DFT results

DFT-PBE run on La2Au2Sn in P4/mbm, #127 finished: density = 9.71 g/cm3, signed distance to the hull of all other phases (positive above) = -5 meV per atom, crystal binding energy relative to isolated atoms = 4.41 eV/atom, electronic density of states at the Fermi level N(EF) = 0.57 per eV per atom
DFT (r2SCAN) run on Rb3TaTe4 in I-43m, #217 finished: density = 4.51 g/cm3, signed distance to the hull of all other phases (positive above) = 41 meV per atom, crystal binding energy relative to isolated atoms = 3.37 eV/atom
DFT (r2SCAN) run on YTh2SiN5 in Ccce, #68 finished: density = 8.87 g/cm3, signed distance to the hull of all other phases (positive above) = -24 meV per atom, crystal binding energy relative to isolated atoms = 6.72 eV/atom
DFT (r2SCAN) run on Na2PbP4O12 in Cmme, #67 finished: density = 3.75 g/cm3, signed distance to the hull of all other phases (positive above) = 41 meV per atom, crystal binding energy relative to isolated atoms = 5.03 eV/atom
DFT (r2SCAN) run on LiScIr2H6 in Fm-3m, #225 finished: density = 8.54 g/cm3, crystal binding energy relative to isolated atoms = 3.78 eV/atom, electronic density of states at the Fermi level N(EF) = 0.19 per eV per atom
r²SCAN+U run on NiFe2TcO6 in Pc, #7 finished: density = 5.82 g/cm3, signed distance to the hull of all other phases (positive above) = 63 meV per atom
r²SCAN+U run on CrTiF6 in P-1, #2 finished: density = 3.55 g/cm3, signed distance to the hull of all other phases (positive above) = -2 meV per atom
DFT (r2SCAN) run on YbPtIn2 in Cmcm finished: density = 11.15 g/cm3, crystal binding energy relative to isolated atoms = 3.97 eV/atom, electronic density of states at the Fermi level N(EF) = 0.75 per eV per atom
DFT (r2SCAN) run on Ni9Bi in P4/mmm, #123 finished: density = 9.23 g/cm3, signed distance to the hull of all other phases (positive above) = 33 meV per atom, crystal binding energy relative to isolated atoms = 4.38 eV/atom, electronic density of states at the Fermi level N(EF) = 1.17 per eV per atom
rev-vdW-DF2 run on RbGaBr3 in Fm-3m finished: density = 4.07 g/cm3, signed distance to the hull of all other phases (positive above) = 81 meV per atom
DFT (r2SCAN) run on KMnS2 in I-4m2, #119 finished: density = 2.83 g/cm3, crystal binding energy relative to isolated atoms = 3.56 eV/atom, electronic density of states at the Fermi level N(EF) = 0.409 per eV per atom
DFT (r2SCAN) run on ZrFe4P2 in P4_2/mnm, #136 finished: density = 6.96 g/cm3, signed distance to the hull of all other phases (positive above) = -23 meV per atom, crystal binding energy relative to isolated atoms = 5.06 eV/atom, electronic density of states at the Fermi level N(EF) = 0.55 per eV per atom